Computed values

Crystal, Space group, System, Theory, Result, experimental value
LaZnPO, P4/nmm, temperature: 300, r²SCAN, "proportion of heat-carrying phonon scattering due to four-phonon interactions in an r2SCAN BTE calculation at room temperature 6 %; phonon mean free path at which the normalized cumulative κL reaches 0.5 (BTE with r2SCAN, T = 300 K) 28.8 nm", -
rhombohedral potassium iodate, No. 160, -, "at 0 K, r2SCAN", maximum clamped Pockels coefficient r^S 10.35 pm/V; constant-strain EO figure of merit n³r in the most favorable direction 63.9 pm/V; maximum clamped EO figure of merit n³r/εr (εr in the field direction) 7.17 pm/V, -
HfCuNaSe2S, No. 63, -, r²SCAN, average volume per atom 20.9 Å3/atom, -
cubic BAs, F-43m, -, r2SCAN+rVV10, density ρ 5.23 g/cm³; signed distance to the hull of all other phases (positive above) 7 meV per atom; cohesive energy (E_coh) 4.80 eV/atom, "density 5.22 g/cm³ (zincblende, 300 K)"